Computed values

CoNi2OsRh2IrPt3 (space group P4mm) by r2SCAN meta-GGA (remark: the magnetic order is undecided) => saturation magnetic polarisation J$_s$ 0.00 T, Fermi-level spin polarization magnitude 0.00 %, energy gain of the FM state over the most stable alternative spin configuration -1.4 meV per magnetic atom
Ba$_6$Mn$_5$O$_{42}$P$_{11}$V$_2$ (space group P1) by r2SCAN+U (remark: the magnetic order is undecided) => saturation magnetic polarisation J$_s$ 0.03 T, energy gain of the FM state over the most stable alternative spin configuration -2.1 meV per magnetic atom
Bi$_7$N$_8$O$_{32}$Ru (space group P2) by r2SCAN+rVV10 => saturation magnetic polarisation J$_s$ 0.00 T, energy gain of the FM state over the most stable alternative spin configuration -2 meV per magnetic atom
Cu$_{16}$Gd$_7$O$_{32}$Ta (space group P1) by r2SCAN+U (remark: the magnetic order is undecided) => saturation magnetic polarisation J$_s$ 0.17 T, energy gain of the FM state over the most stable alternative spin configuration -2 meV per magnetic atom